| Crystal | System | Theory | Remark | Result |
|---|---|---|---|---|
| amorphous InGaZnO4 of low density (4.75 g/cm³) | O atom (bonded to 1 In and 2 Ga at 1.85 to 2.13 Å), defect-free, quenched sample 3 | LAK on r²SCAN geometries | such values missed their lab check; a learned potential made the glass | quadrupole coupling C_Q of ¹⁷O 4.64 MHz |
| a-In–Ga–Zn–O with cation ratio In:Ga:Zn = 2:1:1 | O atom (bonded to 1 In, 1 Ga and 1 Zn; to 2 In, 1 Ga and 1 Zn without the defect; 3.18 Å from the defect) at an O vacancy holding one H (charge +1; as H on metal; the missing O was bonded to 3 In and 1 Zn; nearest metals Zn at 1.9 Å, In at 2.2 Å, In at 2.4 Å, In at 2.6 Å and In at 3.5 Å) | r²SCAN | such values missed their lab check; a learned potential made the glass | quadrupole coupling C_Q of ¹⁷O 4.16 MHz; field-gradient asymmetry η 0.56 |
| amorphous In-Ga mixed oxide with a molar In-to-Ga ratio of 1:5 | O atom (bonded to 2 In and 1 Ga; 2.66 Å from the defect) at interstitial H (charge -1; as a hydroxyl; nearest metals Ga at 2.5 Å, In at 2.5 Å, Ga at 2.5 Å, Ga at 2.8 Å and In at 2.9 Å) | LAK on r²SCAN geometries | such values missed their lab check; a learned potential made the glass; metals trap two of the electrons, and in HSE06 such forms are almost never as stable as charge +1 | quadrupole coupling C_Q of ¹⁷O 5.81 MHz |
| a-In–Ga–Zn–O with cation ratio In:Ga:Zn = 1:3:2 | O atom (bonded to 1 In and 2 Ga; 3.66 Å from the defect) at interstitial H (charge +1; as a hydroxyl; nearest metals Zn at 2.4 Å, Zn at 2.5 Å, Ga at 2.6 Å, Zn at 2.7 Å and In at 2.7 Å) | HSE06 on r²SCAN geometries | such values missed their lab check; a learned potential made the glass | quadrupole coupling C_Q of ¹⁷O 4.72 MHz |